Calculated properties

Task: estimate the r2SCAN result for NbC (P6₃/mmc) (no spin).
Answer: incompressibility 305 GPa
Measurements on NbC (Fm-3m) find a bulk modulus of 320 GPa (298 K, isothermal).

Task: estimate the a photovoltaic cell's simulation (drift-diffusion, with G0W0's gap and AMSET on r2SCAN's bands) result for Pb₅SnO₈ (P2/m) (light: 450, lifetime: 1, gap: G0W0, bands: semilocal).
Answer: power conversion efficiency under 450 nm laser illumination 0.00 %